Crystal  Case  Theory  Remark  Result
amorphous multicomponent oxide with In, Ga and Zn cations in a mole ratio of 2:1:1  metal with a share of the trapped electrons at interstitial H (charge -1; with two electrons trapped on metals)  r2SCAN ΔSCF  not checked against measurements; a learned potential made the glass; most sites may ionize in a larger cell; some sites aren't minima in HSE06; most sites include a lasting rearrangement of the glass; most sites are probably less stable than at charge +1  dispersion (1 s.d.) of indium 3d core-level shifts among the 45 such sites occupied by indium 0.29 eV
In2O3 in the amorphous state  metal atom (of those within 4 Å) whose 1s level changes most at an O vacancy (charge +2)  HSE06 ΔSCF on r2SCAN geometries  not checked against measurements; a learned potential made the glass; some sites aren't minima in HSE06; some sites include a lasting rearrangement of the glass  dispersion (1 s.d.) of indium 3d core-level shifts among the 29 such sites occupied by indium 0.25 eV
amorphous In-Ga-Zn oxide (In:Ga:Zn = 3:1:1)  metal atom (of those within 4 Å) whose 1s level changes most at interstitial H (charge +1)  r2SCAN ΔSCF  not checked against measurements; a learned potential made the glass; some sites aren't minima in HSE06; some sites include a lasting rearrangement of the glass  dispersion (1 s.d.) of indium 3d core-level shifts among the 22 such sites occupied by indium 0.25 eV
InGaZnO4 in a low-density amorphous state at 5.53 g/cm³  metal with a share of the trapped electrons at an O vacancy holding one H (charge -1; with two electrons trapped on metals)  r2SCAN ΔSCF  not checked against measurements; a learned potential made the glass; some sites may ionize in a larger cell; some sites aren't minima in HSE06; some sites include a lasting rearrangement of the glass; most sites are probably less stable than at charge +1  dispersion (1 s.d.) of indium 3d core-level shifts among the 32 such sites occupied by indium 0.28 eV; dispersion (1 s.d.) of zinc 2p core-level shifts among the 12 such sites occupied by zinc 0.39 eV